Within HSE03, AlGa3In3BN8 [Cm] (remark: doubtful: it includes the strain energy of another functional's geometry) is found to have an energy of mixing from In3Ga3Al2N8 and In3Ga3B2N8 in the Cm structure of 43.77 meV/atom.